crystal  case  functional  remark  result
gaseous RuH2F⁻  triplet, anion of: fluorodihydridoruthenium  ωB97M-V//ωB97X-D3(BJ)  the singlet is spin-contaminated, so the true gap is probably about twice this  electronic energy of the singlet relative to the triplet 0.41 eV
gaseous WF2(NH2)⁺  triplet, cation of: amidodifluorotungsten  B2GP-PLYP-D3(BJ)//ωB97X-D3(BJ)  the singlet is spin-contaminated, so the true gap may differ much; a ground state's spin is unsure  electronic energy of the singlet relative to the triplet 0.07 eV
gaseous Al(AsH3)⁻  triplet, anion of: (arsine)aluminium  PBE0-D3(BJ)//ωB97X-D3(BJ)  the singlet is spin-contaminated, so the true gap is probably about twice this  electronic energy of the singlet relative to the triplet 0.14 eV
gaseous Ti(NEtMe)⁻  triplet, anion of: (ethylmethylamido)titanium  r²SCAN-D4//ωB97X-D3(BJ)  the singlet is spin-contaminated, so the true gap is probably about twice this  electronic energy of the singlet relative to the triplet 0.43 eV
gaseous Ru(dmpd)⁻  triplet, anion of: (2,4-dimethylpentadienyl)ruthenium  PBE0-D3(BJ)//ωB97X-D3(BJ)  the singlet is spin-contaminated, so the true gap is probably about twice this  electronic energy of the singlet relative to the triplet 0.27 eV
gaseous CrCl3⁺  triplet, cation of: chromium trichloride  PBE0-D3(BJ)//ωB97X-D3(BJ)  the singlet is spin-contaminated, so the true gap is probably about twice this  electronic energy of the singlet relative to the triplet 0.47 eV
gaseous Mo(NtBu)H⁻  triplet, anion of: (tert-butylimido)hydridomolybdenum  B2GP-PLYP-D3(BJ)//ωB97X-D3(BJ)  the singlet is spin-contaminated, so the true gap is probably about twice this; a ground state's spin is unsure; spin-contaminated  electronic energy of the singlet relative to the triplet 0.20 eV
gaseous NbI3  name: niobium triiodide  B2GP-PLYP-D3(BJ)//ωB97X-D3(BJ)  the singlet is spin-contaminated, so the true gap is probably about twice this  electronic energy of the singlet relative to the triplet 0.24 eV
gaseous MoCl(CO)2⁺  triplet, cation of: dicarbonylchloromolybdenum  r²SCAN-D4//ωB97X-D3(BJ)  the singlet is spin-contaminated, so the true gap is probably about twice this; a ground state's spin is unsure  electronic energy of the singlet relative to the triplet 0.26 eV
gaseous IrOCl2⁻  triplet, anion of: dichlorooxoiridium  r²SCAN-D4//ωB97X-D3(BJ)  the singlet is spin-contaminated, so the true gap is probably about twice this  electronic energy of the singlet relative to the triplet 0.23 eV
gaseous PdCl2  name: palladium dichloride  r²SCAN-D4//ωB97X-D3(BJ)  the singlet is spin-contaminated, so the true gap is probably about twice this  electronic energy of the singlet relative to the triplet 0.10 eV
gaseous Ni(O2CH)2  name: bis(formato)nickel  r²SCAN-D4//ωB97X-D3(BJ)  the singlet is spin-contaminated, so the true gap may differ much; a ground state's spin is unsure  electronic energy of the singlet relative to the triplet 0.03 eV
gaseous NbOBr  name: bromooxoniobium  r²SCAN-D4//ωB97X-D3(BJ)  the singlet is spin-contaminated, so the true gap is probably about twice this  electronic energy of the singlet relative to the triplet 0.22 eV
gaseous VO(OMe)  name: methoxooxovanadium  B2GP-PLYP-D3(BJ)//ωB97X-D3(BJ)  the singlet is spin-contaminated, so the true gap is probably about twice this  electronic energy of the singlet relative to the triplet 0.34 eV
gaseous RhCp(SMe2)  name: (cyclopentadienyl)(dimethyl sulfide)rhodium  ωB97M-V//ωB97X-D3(BJ)  a ground state's spin is unsure  electronic energy of the singlet relative to the triplet 0.09 eV
gaseous MoHF3  name: trifluorohydridomolybdenum  B2GP-PLYP-D3(BJ)//ωB97X-D3(BJ)  the singlet is spin-contaminated, so the true gap is probably about twice this  electronic energy of the singlet relative to the triplet 0.43 eV
gaseous P(CF3)  name: (trifluoromethyl)phosphorus  PBE0-D3(BJ)//ωB97X-D3(BJ)  the singlet is spin-contaminated, so the true gap is probably about twice this  electronic energy of the singlet relative to the triplet 0.34 eV
gaseous TiFCl  name: chlorofluorotitanium  PBE0-D3(BJ)//ωB97X-D3(BJ)  the singlet is spin-contaminated, so the true gap is probably about twice this  electronic energy of the singlet relative to the triplet 0.41 eV
gaseous TiI2  name: titanium diiodide  r²SCAN-D4//ωB97X-D3(BJ)  the singlet is spin-contaminated, so the true gap is probably about twice this  electronic energy of the singlet relative to the triplet 0.48 eV
gaseous TaF  name: tantalum monofluoride  ωB97M-V//ωB97X-D3(BJ)  the singlet is spin-contaminated, so the true gap is probably about twice this  electronic energy of the singlet relative to the triplet 0.36 eV
gaseous TaO⁻  triplet, anion of: tantalum monoxide  PBE0-D3(BJ)//ωB97X-D3(BJ)  the singlet is spin-contaminated, so the true gap is probably about twice this  electronic energy of the singlet relative to the triplet 0.29 eV
gaseous ZrCp⁺  triplet, cation of: (cyclopentadienyl)zirconium  ωB97M-V//ωB97X-D3(BJ)  the singlet is spin-contaminated, so the true gap is probably about twice this  electronic energy of the singlet relative to the triplet 0.14 eV
gaseous GaMe(hfac)⁻  triplet, anion of: (hexafluoroacetylacetonato)(methyl)gallium  r²SCAN-D4//ωB97X-D3(BJ)  the singlet is spin-contaminated, so the true gap is probably about twice this; a ground state's spin is unsure  electronic energy of the singlet relative to the triplet 0.03 eV
gaseous Nb(O)H  name: hydridooxoniobium  PBE0-D3(BJ)//ωB97X-D3(BJ)  the singlet is spin-contaminated, so the true gap is probably about twice this  electronic energy of the singlet relative to the triplet 0.32 eV
gaseous OsI3⁺  triplet, cation of: osmium triiodide  B2GP-PLYP-D3(BJ)//ωB97X-D3(BJ)  the singlet is spin-contaminated, so the true gap is probably about twice this  electronic energy of the singlet relative to the triplet 0.28 eV
gaseous IrBr3  name: iridium tribromide  PBE0-D3(BJ)//ωB97X-D3(BJ)  -  electronic energy of the singlet relative to the triplet 0.25 eV; electronic energy of the quintet relative to the triplet 0.26 eV
gaseous CMe⁻  triplet, anion of: methylcarbon  ωB97M-V//ωB97X-D3(BJ)  the singlet is spin-contaminated, so the true gap is probably about twice this  electronic energy of the singlet relative to the triplet 0.47 eV
gaseous MoO2Br⁻  triplet, anion of: bromodioxomolybdenum  ωB97M-V//ωB97X-D3(BJ)  the singlet is spin-contaminated, so the true gap may differ much; a ground state's spin is unsure  electronic energy of the singlet relative to the triplet 0.09 eV
gaseous TaI3  name: tantalum triiodide  PBE0-D3(BJ)//ωB97X-D3(BJ)  the singlet is spin-contaminated, so the true gap may differ much; a ground state's spin is unsure  electronic energy of the singlet relative to the triplet 0.20 eV
gaseous TaMeCl⁻  triplet, anion of: chloro(methyl)tantalum  r²SCAN-D4//ωB97X-D3(BJ)  the singlet is spin-contaminated, so the true gap is probably about twice this; a ground state's spin is unsure  electronic energy of the singlet relative to the triplet -0.05 eV
gaseous TaCl(OEt)⁺  triplet, cation of: chloro(ethoxo)tantalum  r²SCAN-D4//ωB97X-D3(BJ)  the singlet is spin-contaminated, so the true gap is probably about twice this; a ground state's spin is unsure  electronic energy of the singlet relative to the triplet 0.12 eV
gaseous CH3OO⁺  triplet, cation of: methylperoxyl radical  PBE0-D3(BJ)//ωB97X-D3(BJ)  the singlet is spin-contaminated, so the true gap may differ much; the ion is at best metastable  electronic energy of the singlet relative to the triplet 0.21 eV